[r2SCAN+rVV10] wurtzite AlN with Be on 4.17% of the cation sites and Ti on 4.17% of the cation sites, stress-free, one quasi-random Al44Be2Ti2N48 cell, single domain: clamped-ion piezoelectric coefficient e33 = -0.49 C/m2, internal-strain part of the piezoelectric stress constant e33 = 2.04 C/m2, clamped-ion elastic stiffness C33 = 464 GPa
[r2SCAN+rVV10] polar orthorhombic (Pca21) ZrO2 with Ga on 12.5% of the cation sites and compensating vacancies on 3.12% of the O sites, (111) film at 0% biaxial strain, one quasi-random Zr28Ga4O62 cell, single domain, axis 1 the long one and 3 along the polarization as counted from fluorite (remark: the polar phase is strongly distorted): clamped-ion piezoelectric coefficient e33 = 0.43 C/m2, internal-strain part of the piezoelectric stress constant e33 = -1.42 C/m2, clamped-ion elastic stiffness C33 = 427 GPa
[r2SCAN+rVV10] polar o-HfO₂ co-doped on the cation sublattice with Ba (6.25%) and Ta (12.5%), stress-free, one quasi-random Hf26Ta4Ba2O64 cell, single domain, axis 1 the long one and 3 along the polarization as counted from fluorite: clamped-ion piezoelectric coefficient e33 = 0.60 C/m2, internal-strain part of the piezoelectric stress constant e33 = -2.02 C/m2, clamped-ion elastic stiffness C33 = 432 GPa
[r2SCAN+rVV10] polar o-HfO₂ co-doped with cation-site Y (3.12%) and anion-site F (1.56%), stress-free, one quasi-random Hf31YO63F cell, single domain, axis 1 the long one and 3 along the polarization as counted from fluorite: clamped-ion piezoelectric coefficient e33 = 0.60 C/m2, internal-strain part of the piezoelectric stress constant e33 = -1.98 C/m2, clamped-ion elastic stiffness C33 = 448 GPa